DFT results

When wurtz-stannite Cu2ZnSiS4 (+3% uniaxial strain along [010]) is calculated with DFT (PBEsol), the calculated band gap Eg is 1.34 eV. As measured, unstrained Cu2ZnSiS4 (orthorhombic, wurtzite-derived, Pmn21) has a band gap of 3.04 eV.
We ran r²SCAN+SOC on Ga1 Pb1 Si1 Y1 (P4/mmm) and found that its ΔHf is -0.35 eV per atom.
When Al1 Cl4 Hg2 Tl1 (Cm) is calculated with PET-OMat-S (machine-learned potential) (remark: doubtful: it relaxed to a cell whose proportions differ from the given one's by over 8%), the ΔHf is -1.20 eV per atom.
When Co1 Mn1 Ni2 (Pmmm) (+1.5% biaxial strain in the (001) plane, other dimensions held) is calculated with r²SCAN+rVV10, the density of electronic states g(E) within roughly 0.4 eV on either side of the Fermi level is 0.871 states/eV per atom and the largest on-site spin moment is 3.569 Bohr magnetons.
We ran hybrid DFT (HSE06) on CaPbSn2Te4 (Imma) (Imma order with 46% unlike pairs) and found that its calculated band gap Eg is 0.87 eV.
When ordered In0.2Ga0.8N (Cm) (at 1.5 GPa) is calculated with DFT (r2SCAN), the maximum distance from Ga to its first-shell neighbors is 1.967 Å and the change in cell volume is -0.807 %.
We ran MS0 on Pb2ZnS2Se (Cmc21) and found that its calculated band gap Eg is 1.21 eV.
When Cu1 Ir4 Pt3 (Fmm2) is calculated with PET-OMat-S (machine-learned potential), the ΔHf is 0.08 eV per atom.
We ran DFT (PBEsol) on S1 Sb1 Te3 Y4 (Cm) and found that its density of electronic states g(E) within roughly 0.2 eV on either side of the Fermi level is 0.247 states/eV per atom.
We ran r²SCAN-L on CaYCo2Ga (Imm2) and found that its density of electronic states g(E) within roughly 0.2 eV on either side of the Fermi level is 0.822 states/eV per atom.
When PbCdTe2 (Amm2) is calculated with DFT (LDA), the density of electronic states g(E) within roughly 0.2 eV on either side of the Fermi level is 0.233 states/eV per atom.
When Ge1 Si5 Ti3 (C2) is calculated with r²SCAN-L, the density of electronic states g(E) within roughly 0.2 eV on either side of the Fermi level is 0.422 states/eV per atom.
When P2 Rh5 Y2 (P4/mmm) is calculated with hybrid DFT (HSE06), the cell volume per atom is 15.8 Å3/atom.
When Ca4 O10 Zr3 (I4/mmm) is calculated with hybrid DFT (HSE06), the theoretical density is 4.135 g/cc, the average nearest-neighbor distance ⟨dNN⟩ is 2.159 Å, the cell length a is 4.103 Å, the c-axis length is 28.33 Å and the avg. NN distance at the Zr site (6 neighbors) is 2.054 Å.
We ran DFT (r2SCAN) on TiSi2C3 (Cmc21) and found that its calculated band gap Eg is 1.67 eV.
We ran rev-vdW-DF2 on skippenite (Bi2Se2Te) (R-3m) (+3.6% uniaxial strain along [0001], other dimensions held) (remark: doubtful: two programs disagree under rev-vdW-DF2) and found that its direction-averaged hole mass mh (harmonic mean) is 0.318 m₀.
When Al6 Cu1 Ru2 (C2/c) is calculated with DFT (PBEsol), the cell volume per atom is 16.3 Å3/atom.
When F2 Hf1 Te1 (Pmmn) is calculated with DFT (PBEsol), the ΔHf is -2.43 eV per atom.
When Au1 Pd1 S4 V2 (P312) is calculated with DFT (r2SCAN), the cell length a is 5.486 Å, the c-axis length is 15.05 Å, the theoretical density is 6.774 g/cc, the average nearest-neighbor distance ⟨dNN⟩ is 2.317 Å, the min. V–1NN distance is 2.326 Å and the maximum distance from V to its first-shell neighbors is 2.340 Å.
We ran DFT (r2SCAN) on Si3 Sn4 (R3m) (+1% biaxial strain in the (0001) plane) and found that its cell volume per atom is 28.7 Å3/atom.
When Li1 O6 Zr3 (Cm) is calculated with SevenNet-l3i5 (machine-learned potential), the cell volume per atom is 13.0 Å3/atom.
When MgHgTe2 (Pmn21) is calculated with hybrid DFT (HSE06), the ΔHf is -0.65 eV per atom.
We ran SevenNet-0+D3(BJ) (machine-learned potential) on Mg2 Se1 Te3 Zn2 (P3m1) and found that its C44 is 10.98 GPa, its Poisson's ratio from the Hill-averaged bulk and shear moduli is 0.366, its vL (polycrystal) is 3.674 km/s, its speed of sound (shear waves, polycrystal) is 1.692 km/s and its Debye temperature from elastic constants is 185.0 K.
When Ge3 Pb1 Si1 Sn1 (Cm) (Cm order with 57% unlike pairs) is calculated with r²SCAN-L, the density of electronic states g(E) within roughly 0.4 eV on either side of the Fermi level is 0.070 states/eV per atom.